Relaxed structures from a DFT study of the P vacancy at the P core of the 90° Shockley partial in InP (F-43m)

They can include metastable forms and reference structures, such as a clean host or a free molecule. Learned potentials proposed many of the starting structures, and made any amorphous part.

The defect in the dipole's cell (In288P287, net moment 1 μB), relaxed in r2SCAN:
575
Lattice="20.4103 -20.5032 0.021 22.9027 20.5032 -0.0398 0 0 16.707" pbc="T T T"
P 21.221 -17.526 0.022
In 23.614 -16.666 0.019
P 16.284 -14.09 0.019
In 18.7 -13.238 0.015
P 11.421 -10.666 0.024
P 18.677 -10.675 0.008
In 8.951 -6.383 0.021
P 8.853 -3.822 0.022
In 3.958 -2.99 0.018
P 39.622 -0.433 0.009
In 1.106 0.422 0.021
In 8.184 0.413 0.049
In 37.168 0.396 0.04
P 36.883 2.962 0.002
In 31.919 3.789 0.049
In 39.292 3.85 -0.01
P 24.61 6.415 -0.016
P 31.898 6.364 0.016
P 17.441 6.45 -0.005
In 27.038 7.248 -0.009
In 19.836 7.291 -0.015
In 34.321 7.251 -0.005
P 19.838 9.842 -0.001
P 27.059 9.813 -0.008
In 15.032 10.657 0.027
In 22.238 10.696 -0.012
In 29.481 10.663 0.01
P 29.442 13.232 -0.008
P 22.177 13.254 -0.006
In 17.357 14.084 0.02
In 24.584 14.1 -0.014
P 24.448 16.657 -0.02
In 19.596 17.526 0.009
P 37.632 -3.865 0.069
In 33.026 -3.471 0.149
P 3.543 -0.448 0.072
P 14.975 13.213 0.086
In 14.56 0.602 0.181
In 33.178 0.268 1.418
In 12.038 0.601 1.485
P 12.749 -3.727 1.936
In 12.67 -6.312 2.035
P 30.503 -0.539 1.951
P 22.981 -0.426 2.045
In 25.444 0.431 1.982
P 11.431 3.044 2.014
P 25.737 2.983 2.042
In 28.21 3.79 2.036
In 6.758 3.894 2.037
In 13.793 3.953 2.046
In 9.069 7.285 2.026
P 17.626 -17.501 2.114
In 20.032 -16.649 2.111
P 19.917 -14.093 2.101
P 27.088 -14.065 2.068
In 15.047 -13.252 2.109
In 22.32 -13.24 2.095
P 15.045 -10.674 2.098
P 22.289 -10.681 2.087
P 29.452 -10.679 2.068
In 31.861 -9.884 2.079
In 10.217 -9.781 2.121
In 17.47 -9.818 2.098
In 24.687 -9.817 2.085
P 17.522 -7.25 2.098
P 24.728 -7.26 2.078
P 31.831 -7.345 2.079
P 10.23 -7.189 2.107
In 19.949 -6.4 2.088
In 27.129 -6.405 2.079
P 5.219 -3.828 2.117
P 20.107 -3.839 2.088
P 27.272 -3.848 2.055
In 22.536 -2.963 2.067
In 29.677 -2.983 2.084
In 7.641 -2.934 2.147
In 15.275 -2.941 2.057
In 36.436 -2.931 2.13
P 15.887 -0.444 2.114
P 35.815 -0.447 2.073
In 4.778 0.427 2.142
In 18.274 0.438 2.092
In 40.831 0.448 2.075
P 33.157 2.797 2.098
P 4.398 2.973 2.082
P 18.51 2.992 2.072
In 35.586 3.76 2.079
In 20.91 3.86 2.069
P 35.533 6.349 2.076
P 21.008 6.417 2.074
P 28.264 6.365 2.067
P 13.845 6.483 2.074
In 30.707 7.195 2.133
In 16.248 7.281 2.082
In 23.414 7.278 2.072
P 16.241 9.827 2.101
P 23.437 9.839 2.078
P 30.714 9.789 2.096
In 18.632 10.684 2.086
In 25.852 10.687 2.079
P 18.571 13.236 2.094
P 25.809 13.251 2.078
In 20.961 14.1 2.082
In 28.227 14.111 2.082
P 20.82 16.654 2.079
In 23.211 17.512 2.066
P 22.838 20.059 2.065
In 34.185 -6.428 2.201
P 7.24 -0.39 2.258
P 34.076 -3.834 2.372
P 12.323 -0.432 3.877
In 29.083 0.359 3.94
P 23.707 -3.841 4.148
In 26.117 -2.97 4.13
In 11.632 -2.906 4.093
P 26.6 -0.447 4.066
P 39.62 -0.416 4.14
In 37.15 0.449 4.076
P 29.414 2.902 4.133
P 14.931 2.981 4.115
P 22.098 2.991 4.148
P 7.889 3.101 4.148
In 24.527 3.85 4.129
In 10.275 3.949 4.114
P 24.624 6.414 4.15
P 10.263 6.486 4.116
In 27.052 7.258 4.148
P 21.23 -17.52 4.199
In 23.626 -16.661 4.193
P 16.293 -14.088 4.194
P 23.509 -14.108 4.183
In 25.901 -13.252 4.171
In 18.707 -13.239 4.189
P 11.421 -10.696 4.199
P 18.684 -10.678 4.181
P 25.855 -10.701 4.169
In 28.25 -9.87 4.16
In 13.832 -9.778 4.179
In 21.095 -9.825 4.176
P 21.145 -7.266 4.169
P 28.248 -7.332 4.165
P 13.86 -7.189 4.156
In 30.654 -6.572 4.181
In 16.31 -6.369 4.182
In 23.551 -6.396 4.162
In 9.027 -6.259 4.198
P 30.635 -4.059 4.164
P 37.658 -3.854 4.181
P 16.433 -3.801 4.186
P 9.06 -3.647 4.204
In 3.932 -3.001 4.195
In 18.903 -2.965 4.167
P 3.542 -0.454 4.188
P 19.363 -0.431 4.214
In 1.129 0.431 4.174
In 14.724 0.415 4.198
In 21.807 0.439 4.152
P 36.875 3 4.173
In 31.941 3.562 4.249
In 17.322 3.846 4.153
In 39.298 3.854 4.16
P 31.923 6.215 4.196
P 17.411 6.403 4.166
In 34.309 7.212 4.169
In 12.659 7.301 4.16
In 19.809 7.263 4.161
P 12.642 9.837 4.162
P 19.824 9.819 4.168
P 27.085 9.832 4.159
In 15.039 10.663 4.181
In 22.223 10.682 4.165
In 29.51 10.707 4.17
P 15.002 13.212 4.221
P 22.166 13.239 4.167
P 29.508 13.295 4.162
In 17.377 14.099 4.175
In 24.571 14.089 4.163
P 24.43 16.646 4.157
In 19.612 17.543 4.156
In 8.348 0.587 4.377
In 32.851 -2.959 4.538
P 32.198 -0.533 5.17
In 10.872 0.593 5.679
P 30.154 -0.667 6.008
P 27.164 -3.912 6.246
P 20.111 -3.843 6.242
In 29.553 -3.14 6.243
In 22.54 -2.97 6.232
P 36.165 -0.472 6.22
P 22.993 -0.436 6.223
In 25.432 0.44 6.165
In 40.85 0.442 6.215
P 11.438 3.043 6.178
P 18.492 2.983 6.241
P 25.719 2.99 6.218
In 20.903 3.847 6.231
In 28.174 3.814 6.196
In 13.831 3.87 6.216
P 13.84 6.422 6.229
P 21.004 6.408 6.245
P 28.255 6.381 6.234
In 30.703 7.195 6.245
In 9.068 7.279 6.217
In 23.413 7.265 6.237
P 23.433 9.827 6.25
In 25.849 10.672 6.245
P 25.799 13.235 6.248
In 28.215 14.09 6.243
P 20.819 16.656 6.242
In 23.211 17.518 6.246
P 22.875 20.071 6.234
P 17.612 -17.509 6.295
In 20.024 -16.659 6.289
P 19.909 -14.101 6.281
P 27.087 -14.069 6.273
In 22.314 -13.252 6.274
In 15.074 -13.224 6.28
P 15.055 -10.654 6.264
P 22.277 -10.694 6.267
P 29.451 -10.681 6.251
In 31.853 -9.871 6.277
In 10.216 -9.787 6.281
In 17.48 -9.814 6.267
In 24.674 -9.835 6.256
P 17.531 -7.252 6.255
P 24.699 -7.284 6.255
P 31.847 -7.336 6.283
P 10.229 -7.195 6.283
In 27.099 -6.457 6.254
In 34.23 -6.497 6.348
In 19.955 -6.4 6.254
In 12.667 -6.314 6.267
P 5.198 -3.855 6.273
P 12.739 -3.724 6.272
In 36.514 -3.011 6.29
In 7.612 -2.946 6.271
In 15.247 -2.921 6.296
P 7.014 -0.447 6.321
In 4.632 0.427 6.304
In 18.134 0.438 6.293
P 4.387 2.981 6.267
In 35.657 3.836 6.293
In 6.758 3.886 6.264
P 35.565 6.401 6.264
In 16.232 7.271 6.251
P 16.232 9.822 6.266
P 30.712 9.788 6.25
In 18.629 10.672 6.253
P 18.574 13.223 6.253
In 20.961 14.1 6.254
P 34.196 -3.965 6.433
P 15.667 -0.381 6.411
P 33.261 2.893 6.417
In 33.828 0.385 6.852
P 10.567 -0.451 8.053
P 26.615 -0.438 8.244
In 29.101 0.41 8.164
In 25.896 -13.207 8.348
P 25.873 -10.66 8.345
In 28.276 -9.823 8.338
P 28.301 -7.272 8.341
P 13.892 -7.233 8.332
In 16.332 -6.4 8.348
In 23.539 -6.4 8.343
P 30.792 -3.882 8.342
P 16.484 -3.842 8.341
P 23.679 -3.84 8.335
In 18.931 -2.984 8.336
In 26.085 -2.962 8.323
In 11.271 -2.928 8.266
P 19.376 -0.449 8.327
P 39.758 -0.449 8.339
In 21.794 0.442 8.294
In 37.363 0.403 8.261
P 7.937 2.979 8.329
P 22.085 2.992 8.321
P 29.399 2.955 8.287
P 15.003 3.108 8.329
In 10.294 3.897 8.278
In 17.385 3.909 8.332
In 24.512 3.853 8.306
P 10.258 6.439 8.296
P 24.611 6.411 8.327
P 17.441 6.453 8.337
In 12.659 7.249 8.317
In 27.04 7.244 8.324
In 19.836 7.292 8.336
P 12.65 9.787 8.324
P 19.834 9.844 8.346
P 27.057 9.81 8.337
In 22.236 10.694 8.339
In 29.482 10.653 8.339
P 29.44 13.225 8.336
P 22.173 13.252 8.344
In 24.582 14.097 8.339
P 24.446 16.655 8.334
In 19.634 17.499 8.348
P 21.225 -17.524 8.38
In 23.618 -16.661 8.375
P 16.283 -14.09 8.375
P 23.514 -14.103 8.363
In 18.7 -13.24 8.37
P 11.417 -10.677 8.379
P 18.674 -10.677 8.361
In 13.84 -9.807 8.358
In 21.087 -9.825 8.354
P 21.131 -7.264 8.35
In 8.948 -6.385 8.372
In 30.703 -6.438 8.361
P 37.687 -3.921 8.368
P 8.85 -3.824 8.376
In 3.957 -2.993 8.372
P 3.552 -0.449 8.431
In 1.12 0.425 8.393
In 8.176 0.41 8.405
P 36.889 2.94 8.376
In 31.881 3.761 8.412
In 39.297 3.852 8.355
P 31.89 6.343 8.37
In 34.312 7.238 8.35
In 15.041 10.635 8.366
P 15.002 13.178 8.414
In 17.386 14.04 8.351
In 14.562 0.598 8.536
In 33.198 -3.08 8.597
P 33.957 -0.633 9.292
In 12.045 0.596 9.828
P 36.003 -0.624 10.192
P 12.752 -3.725 10.287
P 30.025 -0.505 10.331
In 25.372 0.446 10.32
P 27.084 -14.07 10.422
In 22.316 -13.245 10.448
P 22.282 -10.688 10.44
P 29.446 -10.69 10.421
In 31.858 -9.914 10.426
In 24.68 -9.826 10.435
P 31.843 -7.382 10.426
P 24.713 -7.271 10.428
In 19.936 -6.407 10.439
In 27.112 -6.426 10.419
In 12.67 -6.309 10.388
P 27.214 -3.87 10.404
P 20.085 -3.845 10.44
In 22.508 -2.968 10.416
In 29.611 -3.043 10.402
In 15.28 -2.938 10.409
P 22.933 -0.429 10.397
In 18.289 0.437 10.442
P 4.396 2.969 10.438
P 11.433 3.038 10.365
P 18.514 2.992 10.422
P 25.712 2.99 10.395
In 35.54 3.705 10.449
In 28.174 3.815 10.395
In 6.755 3.889 10.392
In 13.795 3.945 10.397
In 20.915 3.858 10.419
P 35.507 6.308 10.432
P 21.009 6.417 10.426
P 28.247 6.384 10.418
P 13.847 6.474 10.424
In 9.064 7.275 10.378
In 16.253 7.267 10.432
In 23.418 7.273 10.422
P 16.247 9.809 10.448
P 23.435 9.835 10.431
P 30.707 9.813 10.439
In 18.635 10.674 10.443
In 25.851 10.682 10.429
P 25.805 13.247 10.432
In 20.965 14.09 10.44
In 28.224 14.106 10.43
P 20.827 16.645 10.442
In 23.216 17.507 10.427
P 22.841 20.054 10.435
P 17.628 -17.51 10.476
In 20.035 -16.654 10.471
P 19.913 -14.099 10.456
In 15.026 -13.275 10.463
P 15.033 -10.692 10.453
In 10.216 -9.775 10.47
In 17.458 -9.83 10.451
P 17.511 -7.261 10.452
P 10.23 -7.185 10.459
In 34.22 -6.55 10.549
P 5.215 -3.832 10.471
In 36.516 -3.136 10.479
In 7.638 -2.936 10.502
P 15.901 -0.443 10.465
In 4.774 0.423 10.507
In 40.835 0.442 10.459
In 30.682 7.229 10.458
P 18.575 13.225 10.454
P 7.236 -0.393 10.616
P 33.025 2.882 10.566
P 34.168 -4.021 10.719
In 32.328 0.416 10.958
P 12.328 -0.429 12.224
In 11.636 -2.901 12.445
In 28.813 0.423 12.361
In 23.626 -16.666 12.548
P 16.272 -14.113 12.546
P 23.505 -14.114 12.537
In 18.69 -13.256 12.542
In 25.897 -13.259 12.525
P 18.671 -10.693 12.534
P 25.847 -10.709 12.521
In 28.242 -9.886 12.511
In 13.833 -9.776 12.532
In 21.083 -9.837 12.528
P 21.129 -7.277 12.521
P 28.233 -7.347 12.509
P 13.86 -7.187 12.509
In 30.647 -6.622 12.513
In 16.31 -6.369 12.537
In 23.532 -6.407 12.511
P 30.621 -4.104 12.465
P 23.666 -3.851 12.501
P 16.431 -3.802 12.542
In 18.9 -2.965 12.527
In 26.067 -2.987 12.481
P 26.428 -0.443 12.46
P 39.532 -0.438 12.477
In 14.73 0.413 12.547
In 21.803 0.439 12.525
In 37.029 0.406 12.478
P 29.355 2.939 12.508
P 14.934 2.98 12.469
P 22.094 2.99 12.507
P 36.843 2.959 12.526
P 7.887 3.095 12.5
In 17.325 3.843 12.506
In 24.52 3.849 12.495
In 39.278 3.827 12.511
In 10.274 3.939 12.465
P 17.412 6.401 12.524
P 24.622 6.414 12.508
P 10.261 6.475 12.467
In 34.31 7.227 12.523
In 12.659 7.281 12.512
In 19.81 7.262 12.517
In 27.048 7.262 12.512
P 12.644 9.815 12.512
P 19.822 9.82 12.532
P 27.082 9.835 12.515
In 15.053 10.603 12.548
In 22.223 10.679 12.523
In 29.503 10.719 12.521
P 22.163 13.238 12.532
P 29.506 13.304 12.514
In 24.57 14.086 12.521
P 24.425 16.643 12.522
In 19.621 17.53 12.521
P 21.232 -17.527 12.557
P 11.421 -10.685 12.551
In 9.028 -6.254 12.55
P 37.682 -3.891 12.597
P 9.062 -3.644 12.556
In 3.929 -3.005 12.554
P 3.531 -0.459 12.552
P 19.361 -0.431 12.576
In 1.113 0.423 12.551
In 31.849 3.772 12.648
P 31.877 6.353 12.572
P 15.029 13.138 12.587
In 17.388 14.06 12.554
In 8.353 0.582 12.733
In 32.893 -3.126 12.752
P 32.21 -0.662 13.388
In 10.873 0.592 14.025
P 30.154 -0.66 14.254
In 29.53 -3.141 14.498
P 11.439 3.041 14.531
P 17.603 -17.519 14.641
In 20.017 -16.668 14.639
P 19.9 -14.11 14.633
P 27.083 -14.076 14.626
In 22.305 -13.258 14.625
In 15.063 -13.235 14.634
P 15.051 -10.663 14.616
P 22.269 -10.699 14.619
P 29.444 -10.694 14.602
In 31.851 -9.898 14.623
In 10.219 -9.776 14.637
In 17.476 -9.819 14.621
In 24.666 -9.839 14.605
P 31.833 -7.362 14.625
P 17.529 -7.256 14.61
P 24.687 -7.287 14.603
P 10.231 -7.186 14.636
In 27.086 -6.46 14.591
In 19.953 -6.404 14.611
In 12.669 -6.309 14.62
P 5.201 -3.856 14.629
P 27.146 -3.91 14.582
P 20.109 -3.846 14.603
P 12.741 -3.72 14.625
In 22.537 -2.974 14.604
In 7.614 -2.946 14.624
P 36.008 -0.478 14.632
P 22.975 -0.437 14.611
In 40.75 0.425 14.588
In 25.402 0.451 14.608
P 4.388 2.977 14.621
P 18.491 2.984 14.6
P 25.705 2.997 14.596
In 20.902 3.846 14.593
In 28.158 3.82 14.598
In 35.606 3.812 14.639
In 6.759 3.881 14.616
In 13.83 3.868 14.569
P 13.84 6.42 14.587
P 21.004 6.407 14.603
P 28.245 6.39 14.607
P 35.552 6.386 14.612
In 9.066 7.267 14.568
In 16.235 7.261 14.616
In 23.414 7.264 14.597
In 30.671 7.258 14.644
P 16.236 9.81 14.649
P 23.435 9.826 14.607
P 30.703 9.834 14.618
In 18.628 10.673 14.623
In 25.85 10.672 14.604
P 18.569 13.228 14.647
P 25.801 13.234 14.604
In 20.956 14.106 14.619
In 28.217 14.089 14.601
P 20.806 16.664 14.622
In 23.2 17.522 14.609
P 22.807 20.07 14.591
In 34.229 -6.565 14.681
P 34.194 -4.007 14.728
In 36.504 -2.991 14.674
In 15.248 -2.919 14.653
P 7.017 -0.447 14.677
In 4.635 0.424 14.659
In 18.134 0.439 14.653
P 33.195 2.901 14.706
P 15.665 -0.379 14.766
In 33.614 0.358 15.252
P 10.576 -0.449 16.406
In 11.273 -2.926 16.62
P 26.721 -0.438 16.613
In 29.273 0.354 16.602
P 29.443 2.928 16.643
In 10.296 3.9 16.63
P 23.506 -14.109 16.714
In 25.887 -13.22 16.7
P 25.854 -10.675 16.697
In 28.255 -9.858 16.689
In 13.845 -9.802 16.71
In 21.09 -9.822 16.709
P 21.139 -7.26 16.705
P 28.243 -7.312 16.688
P 13.895 -7.228 16.685
In 30.638 -6.532 16.698
In 16.336 -6.397 16.703
In 23.549 -6.395 16.7
P 30.614 -3.973 16.651
P 16.486 -3.84 16.697
P 23.709 -3.835 16.692
In 18.934 -2.984 16.698
In 26.121 -2.951 16.69
P 19.37 -0.449 16.693
In 21.787 0.442 16.678
P 7.94 2.981 16.683
P 22.082 2.992 16.685
P 14.999 3.111 16.685
In 17.383 3.907 16.691
In 24.508 3.858 16.684
P 10.259 6.443 16.651
In 12.66 7.257 16.673
P 12.646 9.797 16.684
